{"formula": "Ti5In", "sg": "P-62m", "case": "-1% biaxial strain in the (0001) plane", "xc": "DFT-r2SCAN", "lattice constant a [Å]": 5.048, "unit cell dimension c [Å]": 4.787, "crystal density [g cm⁻³]": 5.566, "mean nearest-neighbour (NN) spacing [Å]": 2.893, "minimum first-shell distance around Ti [Å]": 2.873, "maximum first-shell bond length around titanium [Å]": 2.936}